amorphous In-Ga-Zn oxide (In:Ga:Zn = 1:1:2), In atom (with a share of the trapped electrons; neighbours O at 2.15, 2.25, 2.26, 2.26 and 2.47 Å; nearest metal Zn at 2.60 Å; 4.14 Å from the defect) at interstitial H (charge -1; as a hydroxyl; nearest metals Zn at 2.5 Å, Zn at 2.5 Å, Zn at 2.7 Å, Ga at 2.8 Å and In at 3.1 Å); HSE06 ΔSCF on r²SCAN geometries (remark: not checked against measurements; a learned potential made the glass; it may ionize in a larger cell; metals trap two of the electrons, and in HSE06 such forms are almost never as stable as charge +1; includes a lasting rearrangement of the glass; without the cell's charged background, about 0.2 eV higher per unit of positive charge); core-level In 3d binding-energy shift (relative to its element's mean in the defect-free film): -1.09 eV